Calculated properties

With r2SCAN with the gap of HSE06, with independent particles, we obtain for Lu4TiSn3O14 in R-3m, rhombohedral a largest principal refractive index in the long-wavelength limit of 2.01 and a single-oscillator energy E0 of 9.8 eV.